Simulation summary

one-shot HSE06 on r2SCAN+rVV10 orbitals and geometries predicts that a freestanding Hf0.5Zr0.5O2 membrane with (001) faces and 6 cation layers, derived from the monoclinic P21/c polymorph (Hf and Zr in alternate planes, 2×1 cell, bare, doped with 1 Y for Hf and 1 interstitial H per 53 Å² cell, dopants in the outermost cation layer at the face with the lower vacuum level before doping) (remark: the same calculation in r2SCAN+rVV10 missed its lab check) has a segregation energy relative to the middle of the film (negative = favorable) of -1.749 eV per Y.